{"compound": "amorphous In-Zn-O with In:Zn = 2:1", "system": "Zn atom (bonded to 4 O; 3.91 Å from the defect) at an O vacancy holding one H (charge +1; as H on metal; the missing O was bonded to 3 In; nearest metals In at 2.0 Å, In at 2.3 Å, In at 3.4 Å, In at 3.6 Å and In at 3.8 Å)", "method": "LAK on r2SCAN geometries", "remark": "such values missed their lab check; a learned potential made the glass", "⁶⁷Zn C_Q [MHz]": 23.4}
{"compound": "amorphous mixed oxide of indium, gallium and zinc in the atomic proportions 2:1:3", "system": "Zn atom (bonded to 5 O; 3.33 Å from the defect) at an O vacancy (charge +2; the missing O was bonded to 1 In, 1 Ga and 2 Zn; nearest metals Zn at 2.1 Å, Zn at 2.3 Å, In at 2.4 Å, Ga at 2.4 Å and Zn at 3.3 Å)", "method": "LAK on r2SCAN geometries", "remark": "such values missed their lab check; a learned potential made the glass", "⁶⁷Zn C_Q [MHz]": -19.6}
{"compound": "amorphous In-Zn oxide (In:Zn = 1:2)", "system": "Zn atom (bonded to 4 O; 2.99 Å from the defect) at an O vacancy holding two H (charge 0; as two H on metals; the missing O was bonded to 1 In and 3 Zn; nearest metals Zn at 1.8 Å, In at 1.8 Å, Zn at 2.2 Å, Zn at 2.7 Å and In at 3.2 Å)", "method": "HSE06 on r2SCAN geometries", "remark": "such values missed their lab check; a learned potential made the glass", "⁶⁷Zn C_Q [MHz]": -13.4}
{"compound": "amorphous mixed oxide of indium, gallium and zinc in the atomic proportions 1:1:4", "system": "Zn atom (bonded to 4 O; 2.85 Å from the defect) at interstitial H (charge -1; as a hydroxyl; nearest metals Ga at 2.5 Å, Zn at 2.6 Å, Zn at 2.6 Å, Zn at 2.9 Å and Ga at 2.9 Å)", "method": "LAK on r2SCAN geometries", "remark": "such values missed their lab check; a learned potential made the glass; it may ionize in a larger cell; metals trap two of the electrons, and in HSE06 such forms are almost never as stable as charge +1", "⁶⁷Zn C_Q [MHz]": -10.4}